Simulation summary

At the DD-PBE0 on HSE06 geometries level, H in an interstitial position in zinc-blende Si₀.₅Ge₀.₅ (an ordered alloy, charge 0, spin 1/2, about C3v symmetry, nucleus: Ge with 4 Si at 2.38 to 2.41 Å and 1 H at 2.69 Å, 3.86 Å from the atom with the most spin, mean of 3 alike) (remark: this charge is never the stable one; probably depends on the cell's size; sensitive to the k-mesh; the isotropic part lacks core polarization) shows an isotropic ⁷³Ge hyperfine coupling a of -3.44 MHz and an axial ⁷³Ge hyperfine coupling b (A∥ = a + 2b) of -1.07 MHz.
At the HSE06 on r2SCAN geometries level, an O atom (bonded to 1 In, 2 Ga and 1 Zn; 3.41 Å from the defect) at an O vacancy (charge +2; the missing O was bonded to 3 In and 1 Zn; nearest metals In at 2.2 Å, In at 2.3 Å, In at 2.6 Å, Zn at 2.7 Å and Ga at 3.1 Å) in a-InGaZnO₄ obtained at a quenching rate of 3 K ps⁻¹ (remark: such values missed their lab check; a learned potential made the glass; the sign means little, as η is near 1) shows a quadrupole coupling C_Q of ¹⁷O of 2.24 MHz.
According to B2GP-PLYP-D3(BJ)//ωB97X-D3(BJ), the gas-phase electron-impact dissociative ionization CH₂FCHF₂ + e⁻ → F⁺ + CH₂FCHF + 2e⁻ (parent molecule: 1,1,2-trifluoroethane) (remark: this method's mean absolute error is over its lab check's limit) has a thermochemical threshold energy at 0 K of 22.33 eV.
According to HSE, wurtzite-structure Al₀.₆₇Sc₀.₃₃N containing 8.33 at.% zinc and 8.33 at.% hafnium relative to total cations (zero stress, single Al₂₄Sc₁₆Hf₄Zn₄N₄₈ SQS, monodomain state) (remark: not checked against measurements) has a piezoelectric constant e31 of -0.73 C/m², a piezoelectric constant e15 of -0.20 C/m² and a piezoelectric constant e31,f of a clamped film of -3.38 C/m².
According to r2SCAN+rVV10, the reaction SiH2Cl2(g) → SiHCl2* + H* (dissociative adsorption) at the two atoms of one dimer (bare Si and bare Si) on adsorbate-free Si₀.₇₅Ge₀.₂₅(001)-(2×1) (in-plane supercell area 2.41 nm²) (remark: one random arrangement of the alloy) has a zero-point correction to the activation barrier (from the adsorbed state) of -0.02 eV, a zero-point correction to the transition-state energy (relative to the separated reactants) of -0.01 eV, a zero-point correction to the adsorption energy before reaction of 0.01 eV and a zero-point correction to the reaction energy (from the separated reactants to the product) of 0.02 eV.
According to r2SCAN with semicore states, an O atom (bonded to 2 In, 1 Ga and 1 Zn at 2.00 to 2.35 Å) in a-InGaZnO (In:Ga:Zn = 3:2:1) (defect-free, melt-quenched sample 2) (remark: such values missed their lab check; a learned potential made the glass) has a quadrupole coupling C_Q of ¹⁷O of 3.99 MHz.
According to r2SCAN+rVV10, a C atom (in CH3; bonded to 3 H, and to 3 W of the surface; one of 2 alike) of reacted InMe3 (split into CH3In (on W) and 2 × CH3 (on W)) on pristine tungsten (110) substrate (0.88 nm⁻² coverage) (remark: other products may be lower) has a shortest bond length C-H of 1.11 Å, a longest bond length C-H of 1.12 Å, a shortest bond length C-W (to the surface) of 2.28 Å, a longest bond length C-W (to the surface) of 2.43 Å and a height above the adsorbate-free surface's top heavy atom of 1.7 Å.
According to CCSD(T)//ωB97X-D3(BJ), the gas-phase ion-pair formation e⁻ + MgH(NMe2) → MgH⁺ + NMe2⁻ + e⁻ (remark: not checked against measurements) has a thermochemical threshold energy at 0 K of 9.43 eV.
According to HSE, O-site N in baddeleyite (zirconia) (charge 0, spin 1/2, on the O site with 3 Zr at a mean 2.09 Å, about C1 symmetry, nucleus: O with 3 Zr at 2.05 to 2.15 Å, 2.83 Å from the atom with the most spin) (remark: this charge is never the stable one; the sign means little, as η is near 1) has a quadrupole coupling eQVzz/h of ¹⁷O of -0.51 MHz and a field-gradient asymmetry η of 0.96.
At the r²SCAN level, wurtzite-structure AlN containing 4.17 at.% magnesium and 4.17 at.% silicon relative to total cations (zero stress, one Al₄₄Mg₂Si₂N₄₈ SQS supercell, coherent switching path through the planar layered-hexagonal structure) (remark: the same calculation in r2SCAN+rVV10 missed its lab check; real films switch at far lower fields) shows an intrinsic coercive field from the path's steepest slope (forward) of 33.8 MV/cm and an intrinsic coercive field from the path's steepest slope (backward) of 33.5 MV/cm.
According to r²SCAN, an O atom (bonded to 2 Ga and 1 Zn; 4.00 Å from the defect) at an O vacancy (charge +2; the missing O was bonded to 2 In and 2 Zn; nearest metals Zn at 1.7 Å, In at 2.6 Å, Ga at 3.0 Å, Zn at 3.1 Å and Zn at 3.2 Å) in a-InGaZnO (In:Ga:Zn = 1:1:2) (remark: not checked against measurements; a learned potential made the glass; includes a lasting rearrangement of the glass; without the cell's charged background, about 0.2 eV higher per unit of positive charge; with the core hole its sign may differ) has an initial-state O 1s binding-energy shift (relative to its element's mean in the defect-free film) of 0.12 eV and an initial-state O 1s binding-energy shift (relative to the same atom without the defect) of 0.22 eV.
According to transition-state theory on HSE06-D3(BJ)//r2SCAN+rVV10, MoF6 adsorbed on a full inhibitor layer of ethanol (bound by EtOH + OH* → C2H5O* + H2O; 3.4 per nm²), less one molecule per cell, on a-SiO₂ (4.1 OH/nm²) (1.45 nm² supercell, gas pressure 10 Pa) (remark: not checked against measurements; one patch of a glass that a learned potential made; the slab has a lower form; with estimated vibrations) has a log10 of the equilibrium fractional coverage by the intact molecule, ignoring reactions (400 °C) of -9.5.
At the r2SCAN+rVV10//rev-vdW-DF2 level, the reaction cyclo[C(CH3)CHC(CH3)OSiO]* → SiOC(CH3)(CHC(CH3)(O))* on Rh(111) (remark: not checked against measurements; the slab's lower magnetic state isn't used) shows a reaction energy (each species adsorbed separately) of -0.04 eV.
At the rev-vdW-DF2 level, N(CH₃)₂* + HCOOH* → HN(CH₃)₂* + HCOO* on Mo(321) shows a O-H distance in the transition state (breaking bond) of 1.18 Å, a N-H distance in the transition state (forming bond) of 1.45 Å, a magnitude of the transition state's imaginary frequency (rigid slab) of 979 cm-1, a net Bader charge on the adsorbate in the transition state of -1.55 e and a zero-point correction to the forward barrier of -0.15 eV.
According to PBEsol + Boltzmann transport with a constant mean free path, NiSb2 (Pnnm) (r2SCAN structure, axes c < a < b) (remark: not checked against measurements) has a transverse orbital magnetoresistance Δρ/ρ (averaged over three axes, with field times mean free path at 100 T nm) of 1.5 %, a transverse orbital magnetoresistance Δρ/ρ (averaged over three axes, with field times mean free path at 1000 T nm) of 41 %, a longitudinal orbital magnetoresistance Δρ/ρ (averaged over three axes, with field times mean free path at 100 T nm) of 0.69 % and a longitudinal orbital magnetoresistance Δρ/ρ (averaged over three axes, with field times mean free path at 1000 T nm) of 17 %.
At the one-shot HSE06 on r2SCAN+rVV10 orbitals and geometries level, bulk tetragonal (P42/nmc) HfO2 (remark: not checked against measurements) shows an energy relative to the bulk monoclinic (P21/c) phase of 155.5 meV per cation.
According to transition-state theory on HSE06-D3(BJ)//r2SCAN+rVV10, the reaction O-[C2H6ClSi]* + MoO2Cl2 → O-MoOCl2(O[C2H6ClSi])* at a full inhibitor layer of dichlorodimethylsilane (bound by SiMe2Cl2 + H* → SiC2H6Cl* + HCl; 3.6 per nm²), less one molecule per cell, on a-Al₂O₃ (7.2 OH/nm²) (1.11 nm² supercell, gas pressure 10 Pa) (remark: not checked against measurements; one patch of a glass that a learned potential made; the slab has a lower form; with estimated vibrations) has a Arrhenius activation energy of the reaction from the adsorbed state (400 °C) of 1.00 eV, a log10 of the rate constant of the reaction from the adsorbed state in s⁻¹ (400 °C) of 3.9, a log10 of the reverse rate constant in s⁻¹ (400 °C) of 2.2 and a log10 of the forward rate per site in s⁻¹, ignoring the reverse reaction (400 °C) of -3.2.
At the HSE06 on r2SCAN+rVV10 geometries level, Pca2₁ HfO₂ with 3.12% Ca on cation sites, compensated by vacancies on 1.56% of O sites (epitaxial constraint: polar phase (001), biaxial strain +1%, orientation of lowest energy for this phase, 1 SQS, Hf₃₁CaO₆₃) (remark: not checked against measurements) shows a calculated band gap (counting any defect levels) of 5.23 eV.
At the PBEsol + Boltzmann transport with a constant relaxation time level, SrPd₂Bi₂ (P4/nmm) (DFT-r2SCAN optimised crystal structure) (remark: the same calculation in r2SCAN missed its lab check on Hall coefficients for a constant mean free path; without dispersion, so weakly bound layers or chains may lie too far apart; a component's sign depends on the scattering that is assumed; so anisotropic that a polycrystal's value can lie far from the mean) shows an ordinary weak-field Hall coefficient at 295 K (negative if electron-like) (field along a) of 5.80 ×10⁻¹⁰ m³/C, an ordinary weak-field Hall coefficient at 295 K (negative if electron-like) (field along c) of -0.865 ×10⁻¹⁰ m³/C and an ordinary weak-field Hall coefficient at 295 K (negative if electron-like) (averaged over directions) of 3.58 ×10⁻¹⁰ m³/C.
According to RPBE on r2SCAN geometries, Si on N's site in TiN (Fm-3m) (remark: not checked against measurements) has a solution energy (against bulk Si and N2) of 5.91 eV.
According to ωB97M-V//ωB97X-D3(BJ), the dissociation of ZrCl(NH₂)₃⁻ into Zr(NH₂)₃ and Cl⁻ in the gas phase (remark: not checked against measurements; the ion is at best metastable; a dipole-bound anion wouldn't show in this basis) has a dissociation energy at 0 K of 1.57 eV.
At the RPBE ΔSCF on r2SCAN+rVV10 geometries level, a Mo atom (in Cl3MoO; bonded to O and 3 Cl, and to 2 Ru of the surface) of the adsorbed product of the step MoOCl4 → MoOCl3* + Cl* on pristine ruthenium (0001) substrate (0.99 nm⁻² coverage) (remark: its lab check passed, but had no case like this; its calibration, in a metal, may not carry over; the product may have lower forms; less sure for a transition metal in a compound) shows a core-level Mo 3d5/2 binding energy (from the Fermi level, calibrated to one measured line) of 228.67 eV.
At the transition-state theory on r2SCAN+rVV10 level, the reaction N-H* + Hf(NEt2)4 → N-Hf(NEt2)3* + HNEt2 (first ligand exchange) on β-Si₃N₄(0001) with mixed NH₂ (6.0 per nm²) and NH (6.0 per nm²) termination (in-plane supercell area 1.50 nm²) (remark: this method missed its lab check on barriers) shows a log10 of the rate constant of crossing the barrier in s⁻¹ (from the adsorbed state, 100 °C) of -2.0, a log10 of the rate constant of crossing the barrier in s⁻¹ (from the adsorbed state, 200 °C) of 1.1, a log10 of the rate constant of crossing the barrier in s⁻¹ (from the adsorbed state, 300 °C) of 3.1 and a log10 of the rate constant of crossing the barrier in s⁻¹ (from the adsorbed state, 400 °C) of 4.5.
At the GGA-PBEsol level, randomly placed Ti vacancies in Al3Ti (I4/mmm) (D022 structure, 12.0 per 100 lattice sites, or 48% of the Ti sites) (remark: many defects may have changed form on relaxing; a cell changed shape, which a film might not allow) shows a shortest distance from Ti to the nearest Ti of 3.48 Å, a shortest distance from Ti to the nearest Al of 2.60 Å and a shortest distance from Al to the nearest Al of 2.48 Å.